According to BEEF-vdW on rescaled rev-vdW-DF2 geometries, O absorbed interstitially just under the Si-terminated PtSi(011) surface (b < a < c, O adlayer at 5.1 nm⁻² (4/cell), most weakly held adatom, most stable subsurface site (≤ 2.37 Å), coadsorbed atoms left on the surface) (remark: the same calculation in rev-vdW-DF2 missed its lab check on pure metals; the layer reconstructs the surface, and other reconstructions may be lower; a whole plane shifted sideways, so it may depend on the slab's size; metastable, as a structure with a displaced host atom lies over 1 eV lower) has a relative energy (on-surface oxygen taken as zero) of 2.77 eV.
At the r2SCAN+rVV10 on rescaled rev-vdW-DF2 geometries level, subsurface interstitial O under the Al-terminated θ-CuAl2(001) surface (the most weakly bound atom of an adsorbed layer of 5.5 O atoms/nm² (4 per cell), with the others left on the surface, most stable site 2.15 to 5 Å deep) (remark: the same calculation in rev-vdW-DF2 missed its lab check on pure metals) shows a relative energy (on-surface oxygen taken as zero) of 1.17 eV.
At the RPBE on rescaled rev-vdW-DF2 geometries level, O absorbed interstitially below the stepped Ru(10-15) surface (weakest-bound of 5 O_ads per cell (4.9 nm⁻²) taken to its lowest-energy O_sub site ≤ 2.15 Å deep, the rest remaining O_ads) (remark: the same calculation in rev-vdW-DF2 missed its lab check on pure metals) shows a relative energy (on-surface oxygen taken as zero) of 2.12 eV.